Calculated properties

tetragonal ZrPtO4 (#109) | r2SCAN | lowest optical-branch frequency at the BZ center (negative for an imaginary mode) 92.61 cm^-1